First-principles data

At the PBEsol ΔSCF on r2SCAN+rVV10 geometries level, a surface Hf atom (bonded to 6 O, and to F of the adsorbate; 1.4 Å below the adsorbate-free surface's top heavy atom) beside intact adsorbed XeF2 on clean (-111)-oriented monoclinic HfO2 surface (surface coverage 0.76 nm⁻²) (remark: its lab check passed, but had no case like this; its calibration, in a metal, may not carry over; at best metastable, as a reacted form is lower; less sure for a transition metal in a compound) shows a core-level Hf 4f7/2 binding energy (from the vacuum level of the adsorbate-free surface, calibrated to one measured line) of 21.41 eV.